{"compound": "zinc-blende SiC", "system": "P interstitial (P(i)), charge +1, no free-carrier scattering", "method": "HSE06 (partly with r2SCAN force constants) + T-matrix and Boltzmann transport", "remark": "the same calculation in r2SCAN missed its lab check on dopants that give free carriers; the defect's scattering is probably a little low; may not be converged in the phonon mesh; from a small supercell, whose images affect the defect strongly", "threshold defect concentration (10% decrease in lattice thermal conductivity κ_lat, 300 K) [per cm³]": 2e+18, "threshold defect concentration (50% decrease in lattice thermal conductivity κ_lat, 300 K) [per cm³]": 3.7e+19}
{"compound": "beta-Ga2O3", "system": "As interstitial (As(i)), charge +5, no free-carrier scattering, averaged over directions", "method": "PBEsol (partly with r2SCAN force constants) + T-matrix and Boltzmann transport", "remark": "the same calculation in r2SCAN missed its lab check on dopants that give free carriers; the defect's scattering is probably a little low", "threshold defect concentration (10% decrease in lattice thermal conductivity κ_lat, 300 K) [per cm³]": 1.1e+19, "threshold defect concentration (50% decrease in lattice thermal conductivity κ_lat, 300 K) [per cm³]": 1.9e+20}